DFT results

rearranged form of amorphous SiO2 with F, one impact of a neutral 5 eV Cl atom, incident along the normal, aimed at a point 0.1 Å from the highest Si atom, on a line that passes 0.89 Å from F 0.8 Å above the top and 0.10 Å from Si 0.4 Å below the top, slab at 0 K, depths below the host's highest atom, negative above it / r2SCAN molecular dynamics (remark: one trajectory, not a mean; a learned potential made the glass) / depth of the projectile (at 112.4 fs) -1.33 Å / depth of the projectile (at 154.3 fs) -1.46 Å / depth of the projectile (at 190.3 fs) -2.01 Å / depth of the projectile (at 217.3 fs) -2.56 Å
amorphous InGaZnO4, Zn atom (neighbours O at 1.92 and 2.00 Å; H at 1.62 and 1.67 Å; nearest metal Ga at 3.01 Å; 1.62 Å from the defect) at an O vacancy holding two H (charge +1; as two H on metals; the missing O was bonded to 1 Ga and 2 Zn; nearest metals Zn at 1.7 Å, Zn at 2.6 Å, Ga at 3.5 Å, Zn at 3.5 Å and Zn at 3.5 Å) / HSE06 on r2SCAN geometries (remark: a learned potential made the glass; the isotropic part lacks core polarization; this form is never the stable one in HSE06) / isotropic ⁶⁷Zn hyperfine coupling -86.0 MHz / principal ⁶⁷Zn hyperfine value (smallest in size) -61.0 MHz / principal ⁶⁷Zn hyperfine value (middle in size) -93.0 MHz / principal ⁶⁷Zn hyperfine value (largest in size) -105 MHz